According to r2SCAN meta-GGA, tetragonal Ga2InMgRu8Fe4 in I4/mmm (remark: doubtful: it includes the strain energy of another functional's geometry) has a mixing enthalpy with respect to P4/mmm Fe2Ru4InGa and P4/mmm Fe2Ru4MgGa of 0.498 meV atom⁻¹.